First-principles data

gaseous FeCpEt(CO)2⁺, doublet, cation of: dicarbonyl(cyclopentadienyl)(ethyl)iron; ωB97X-D3(BJ); net Hirshfeld charge on the Fe atom 0.16 e; Cp ligand charge (Hirshfeld) 0.41 e; net Hirshfeld charge on the Et ligand 0.08 e; least positive Hirshfeld partial charge among the CO ligands 0.15 e; most positive Hirshfeld charge on a single CO ligand 0.19 e; Hirshfeld spin on Fe 0.96
gaseous Fe(CO)4(N2), name: tetracarbonyl(dinitrogen)iron; ωB97X-D3(BJ); net Hirshfeld charge on the Fe atom -0.06 e; least positive Hirshfeld partial charge among the CO ligands -0.03 e; most positive Hirshfeld charge on a single CO ligand 0.03 e; dinitrogen ligand Hirshfeld charge 0.11 e